First-principles data

Crystal & Symmetry & Method & Result \\
\hline
cesium calcium vanadium bromide (Cs$_2$CaVBr$_6$) & R$\bar{3}$m & HSE06 & largest absolute integrated magnetization in any V atomic sphere 2.59 μB \\
Sr4MgZn2 & R-3m & r2SCAN & n(Zn 3d) per atom summed over filled states 10; centre of gravity of the occupied Zn 3d states with respect to the Fermi energy -7.15 eV \\
calcium palladium phosphide (CaPd$_2$P$_2$) & I4/mmm & r2SCAN & reflectivity for light of wavelength 450 nm 39 %; reflectivity for light of wavelength 550 nm 43 %; reflectivity for light of wavelength 633 nm 41 %; reflectivity for light of wavelength 650 nm 40 % \\
KMn(HSO$_4$)(SO$_4$)·2H$_2$O & P1 & r2SCAN+U & valence band effective density of states N$_v$ at 300 K 7.4e+20 cm⁻³; ΔE to next VB (same spin) 0.01 eV; absolute energy difference between the majority- and minority-spin VBMs 1.25 eV \\
niobium silicide (Nb$_3$Si$_2$) & P4/mbm & r2SCAN & average volume per atom 15.9 A^3/atom \\
C$_{20}$H$_{10}$O$_2$ & C2/c & r2SCAN+rVV10 & electron effective mass along b 5.0 m_e; effective electron mass at 9° to the a* axis 13 m_e \\
SrIr intermetallic & P6$_3$/mmc & r2SCAN+rVV10 & ε$_2$ at 3 eV excluding the intraband (Drude) term 8.2; ε$_2$ at 5 eV excluding the intraband (Drude) term 4.8 \\
Ta$_2$Ni$_3$Zn intermetallic & P6$_3$/mmc & r2SCAN & density of states at the Fermi energy 0.77 per eV per atom \\
aluminium selenide & Cc & r2SCAN & elastic modulus c$_{44}$ 23.2 GPa; elastic modulus c$_{55}$ 22.1 GPa; elastic modulus c$_{66}$ 20.6 GPa; elastic modulus c$_{15}$ -3.1 GPa; elastic modulus c$_{25}$ -0.8 GPa; elastic modulus c$_{35}$ -5.5 GPa \\
calcium hafnium antimonide (CaHfSb$_2$) & R$\bar{3}$m & r2SCAN+rVV10 & ⟨q$_{Bader}$⟩(Ca) 1.39 e; ⟨q$_{Bader}$⟩(Hf) 1.65 e; ⟨q$_{Bader}$⟩(Sb) -1.52 e \\
MgNi$_4$In$_8$ intermetallic & I4/mmm & r2SCAN & G 29.7 GPa; modulus of elasticity 80.2 GPa; Poisson's ratio ν 0.35; mass density 8.14 g/cc; bulk modulus (K) 89.6 GPa; universal anisotropy 0.28 \\
cubic double perovskite Ba$_2$ZnReO$_6$ & - & r2SCAN & B/G 2.67; longitudinal wave velocity 5.30 km s⁻¹; transverse elastic wave velocity v$_t$ 2.65 km s⁻¹; average elastic wave velocity v$_m$ 2.97 km s⁻¹; θ$_D$ 373 K; κ$_L$,min 1.1 W/(m·K) \\
calcium lanthanum manganese oxide (CaLaMn$_2$O$_6$) & Pmn2$_1$ & r2SCAN+U & ⟨q$_{Bader}$⟩(Ca) 1.61 e; ⟨q$_{Bader}$⟩(La) 2.16 e; ⟨q$_{Bader}$⟩(Mn) 1.90 e; ⟨q$_{Bader}$⟩(O) -1.26 e \\
Ba$_4$NS & C2/m & r2SCAN+rVV10 & saturation magnetisation μ_0M_s 0.027 T; spin polarization at E$_F$ 21 % \\
HfTaGa intermetallic & Ima2 & r2SCAN & ⟨q$_{Bader}$⟩(Hf) 1.21 e; ⟨q$_{Bader}$⟩(Ta) 0.12 e; ⟨q$_{Bader}$⟩(Ga) -1.33 e \\
EuSb2O4Cl & P4/mmm & r2SCAN & mean Bader atomic volume of europium 14.2 Å^3; mean Bader atomic volume of antimony 17.8 Å^3; mean Bader atomic volume of oxygen 12.9 Å^3; mean Bader atomic volume of chlorine 26.6 Å^3 \\